{"compound": "O on an interstitial site of the Al-terminated θ-CuAl2(001) / Ta-terminated WC-type TaN(0001) coincidence interface", "system": "solute coverage 1 atom per 1.08 nm², 3:15 coincidence cell, 15° rotation, TaN strained 0.1% and -3.7%", "method": "r2SCAN meta-GGA", "remark": "not checked against measurements; an idealized interface, with no sites tried inside the TaN; the host has moments that may be an artifact; the conductor would break within itself first; the fracture surfaces are metastable", "free-surface segregation energy from an interstitial site in bulk CuAl2 (negative if bound) (solute on the CuAl2 fracture surface) [eV]": -0.83}